1. L21 Co2FeAl, lithium-on-cobalt substitution, site fraction 1/16: GGA-PBEsol lattice constant a 5.629 Å, mean distance from the doped site to its 8 nearest neighbours 2.445 Å, change in volume per atom 0.197 %